Simulation summary

Compound, System, Method, Remark, Result
otherwise passivated Si(110):H surface, "reaction Si2Cl6(g) → Si2Cl5* + Cl* (dissociative adsorption) at two bonded surface atoms (bare Si and bare Si), simulation box cross-sectional area: 1.25 nm2", r2SCAN+rVV10, not checked against measurements, pre-reaction adsorption energy (negative = energetically favorable) -0.43 eV; energy change on forming the product from the separated reactants -2.26 eV
α-cristobalite SiO2(101) with single silanols (one OH per surface Si) at 4.9 per nm², "reaction O-HfCl3* + NH3 → O-HfCl2(NH2)* + HCl (co-reactant's ligand exchange; following O-H* + HfCl4 → O-HfCl3* + HCl; the grafted Hf is bonded to one O and one OH of the surface), slab model with a 1.63 nm² lateral cell", rev-vdW-DF2//r2SCAN+rVV10, not checked against measurements, "ΔE_ads before reaction (negative if bound) -1.15 eV; energy of the separated products relative to the separated reactants 0.84 eV; ΔE_rxn from the separated reactants to the separated products, at the most favourable site found 0.77 eV; pre-desorption reaction energy, from separated reactants to adsorbed products 0.52 eV; desorption energy of the gaseous product 0.32 eV"
bare β-Si3N4(0001), "reaction SiMe3(NMe2) → SiMe3* + NMe2* (dissociative adsorption), 1.50 nm² cell", RPBE//r2SCAN+rVV10, not checked against measurements, ΔE_ads before reaction (negative if bound) -0.66 eV; E_rxn (product vs. separated reactants) -0.94 eV
otherwise hydrogen-covered silicon (001)-(2×1) surface, "reaction GeCl4(g) → GeCl3* + Cl* (dissociative adsorption; GeCl3 goes to the Si atom and Cl to the Ge atom) at neighbouring atoms of two dimers in one row (bare Si and bare Ge), slab model with a 2.36 nm² lateral cell", RPBE//r2SCAN+rVV10, not checked against measurements, "ΔE_ads before reaction (negative if bound) 0.22 eV; E_rxn (product vs. separated reactants) -1.87 eV; reaction energy ΔE, separated reactants → product, at the most favorable site found -2.20 eV"